PBEsol at r2SCAN's lattice gives a C–S defect pair (C_N–S_N) in cubic BN [F-43m] (charge state 0, Cs symmetry) an average distance between the defect C atom and 4 neighboring B atoms of 1.554 Å.